With optPBE-vdW, we obtain for Pb_Bi (site 2 of 3) in Bi3SbSe3Te3 (Cm, No. 8) (1 out of 9) (remark: doubtful: the moment doesn't fit the electron count, so bands are partly filled on this k-mesh) a total spin magnetic moment of the cell of 0.533 μ_B and a maximum site-projected spin moment of 0.052 μ_B. With DFT-PBEsol, we obtain for Nb_Mo (site 2 of 2) in alpha-nickel molybdate (C2/m, No. 12) (doped with 12.5% niobium) a total spin magnetic moment of the cell of 15 μ_B and a maximum site-projected spin moment of 1.519 μ_B. Calculations on Si_Li in trigonal lithium niobate (doped with 25% silicon) with DFT-PBEsol yield a total spin magnetic moment of the cell of 2.997 μ_B and a maximum site-projected spin moment of 0.619 μ_B. With r2SCAN+SOC, we obtain for Fe_Cd in cadmium silicon phosphide chalcopyrite (1 out of 10) a total spin magnetic moment of the cell of 3.998 μ_B, a maximum site-projected spin moment of 3.337 μ_B and a maximum on-site orbital magnetic moment (absolute value) of 0.020 μ_B. Calculations on In_P⁰ (site 1 of 2) in In3AlP3As (Cm, No. 8) (32-atom supercell) with r2SCAN+D3(BJ)-ATM (remark: doubtful: the moment doesn't fit the electron count, so bands are partly filled on this k-mesh) yield a total spin magnetic moment of the cell of 1.333 μ_B and a maximum site-projected spin moment of 0.165 μ_B. With r2SCAN+rVV10, we obtain for Cs4LiNi5S8 (P1, No. 1) (middle pair) (remark: doubtful: the moment doesn't fit the electron count, so bands are partly filled on this k-mesh) a total spin magnetic moment of the cell of 1.742 μ_B and a maximum site-projected spin moment of 0.265 μ_B. Calculations on Ge substituting for Se in Ag3NO3Se (R3c) (1 in 4) with rev-vdW-DF2 yield a total spin magnetic moment of the cell of 0.001 μ_B and a maximum site-projected spin moment of 0.000 μ_B. With DFT-PBEsol, we obtain for Br_i⁰ in NaSrLaBr6 (P3, No. 143) (27-atom supercell) a total spin magnetic moment of the cell of 1 μ_B and a maximum site-projected spin moment of 0.471 μ_B. With DFT-r2SCAN, we obtain for W_Ga in NaCl-type gallium nitride (1 out of 16) (remark: doubtful) a total spin magnetic moment of the cell of 2.938 μ_B. Calculations on P_S (site 1 of 3) in In5Ga3Se5S3 (P3m1, No. 156) (1 out of 9) with rVV10 (remark: doubtful) yield a total spin magnetic moment of the cell of 0.125 μ_B and a maximum site-projected spin moment of 0.037 μ_B. Calculations on Bi_Pb (site 1 of 2) in KTlPb2Br6 (R3, No. 146) (1 out of 6) with TASK yield a total spin magnetic moment of the cell of 1 μ_B and a maximum site-projected spin moment of 0.459 μ_B. Calculations on V_Fe⁰ in K2FeO6I (Fm-3m, No. 225) (40-atom supercell) with rVV10 (remark: not the ground state; doubtful: the moment doesn't fit the electron count, so bands are partly filled on this k-mesh) yield a total spin magnetic moment of the cell of 17.14 μ_B and a maximum site-projected spin moment of 3.758 μ_B. Calculations on V_I⁰ (3-fold site) in orthorhombic europium(II) iodide (Pbca, No. 61) (24-atom supercell) with EV93 yield a total spin magnetic moment of the cell of 57 μ_B and a maximum site-projected spin moment of 6.739 μ_B. Calculations on C_O in cubic antiperovskite Ca3GeO (doped with 25% carbon) with N12 (remark: doubtful: the moment doesn't fit the electron count, so bands are partly filled on this k-mesh) yield a total spin magnetic moment of the cell of 0.889 μ_B and a maximum site-projected spin moment of 0.321 μ_B. Calculations on a neutral Ni vacancy (next to 4 N) in RbNiC2N2Br (I4/mmm) (28-atom cell) with DFT-PBEsol (remark: doubtful: the moment doesn't fit the electron count, so bands are partly filled on this k-mesh) yield a total spin magnetic moment of the cell of 1 μ_B and a maximum site-projected spin moment of 0.400 μ_B. Calculations on V_Ga⁰ in SrGa2B2O7 (Cmcm, No. 63) (48-atom supercell) with r2SCAN+D3(BJ)-ATM yield a total spin magnetic moment of the cell of 3 μ_B and a maximum site-projected spin moment of 0.727 μ_B. Calculations on Hf_Ga in WZ gallium arsenide (doped with 4.17% hafnium) with DFT (LDA) (remark: doubtful) yield a total spin magnetic moment of the cell of 0.459 μ_B and a maximum site-projected spin moment of 0.189 μ_B. With DFT-r2SCAN, we obtain for P_O (site 4 of 6) in AlNbO4 (aluminum niobate) (P2, No. 3) (1 out of 24) a total spin magnetic moment of the cell of 1 μ_B. Calculations on Pt_Al (next to 1 C and 3 N) in Al6C3N2 (R-3m, No. 166) (1 out of 24) with SCAN+rVV10 (remark: doubtful: the moment doesn't fit the electron count, so bands are partly filled on this k-mesh) yield a total spin magnetic moment of the cell of 0.875 μ_B and a maximum site-projected spin moment of 0.406 μ_B. With GAM, we obtain for Li_V in dreyerite (BVO) (doped with 12.5% lithium) a total spin magnetic moment of the cell of 2 μ_B and a maximum site-projected spin moment of 0.299 μ_B. Calculations on P_O in layered lithium chromium oxide (R-3m, No. 166) (1 out of 14) with DFT-r2SCAN (remark: not the ground state) yield a total spin magnetic moment of the cell of 20 μ_B and a maximum site-projected spin moment of 2.871 μ_B. Calculations on Fe_Ni in rhombohedral LaNiO3 (1 out of 8) with HSEsol yield a total spin magnetic moment of the cell of 12 μ_B and a maximum site-projected spin moment of 3.664 μ_B. Calculations on Ti_Ca in ilmenite-type calcium stannate (1 out of 8) with MS-B86bl yield a total spin magnetic moment of the cell of 1.926 μ_B and a maximum site-projected spin moment of 1.527 μ_B. With DFT-PBEsol, we obtain for Na substituting for Al in MgAl2O4 (Cmcm) (12.5% Na) a total spin magnetic moment of the cell of 2 μ_B and a maximum site-projected spin moment of 0.352 μ_B.